Computed values

crystal	system	functional	remark	C_Q(¹⁷O) [MHz]
amorphous InGaZnO4	O atom (bonded to 2 In and 1 Zn; 3.52 Å from the defect) at an O vacancy holding one H (charge -1; as H on metal; the missing O was bonded to 1 In, 1 Ga and 1 Zn; nearest metals In at 1.8 Å, Zn at 1.9 Å, Ga at 2.1 Å, In at 2.7 Å and In at 3.5 Å)	HSE06 on r2SCAN geometries	such values missed their lab check; a learned potential made the glass; it may ionize in a larger cell; metals trap two of the electrons, and in HSE06 such forms are almost never as stable as charge +1	4.91